DFT results

According to r2SCAN ΔSCF on r2SCAN+rVV10 geometries, a surface Hf atom (bonded to 5 O and N, and to Cl of the adsorbate; 1.2 Å below the adsorbate-free surface's top heavy atom) beside intact adsorbed MoO2Cl2 on aminated m-HfO2(001) (3.8 μ-NH2 nm⁻², 3.8 μ-OH nm⁻²) (0.95 nm⁻² coverage) (remark: its lab check passed, but had no case like this; the surface is metastable, as it has a lower form; its calibration, in a metal, may not carry over; less sure for a transition metal in a compound) has an E_B(Hf 4f7/2) (adsorbate-free surface E_vac = 0, calibrated to one experimental line) of 20.84 eV.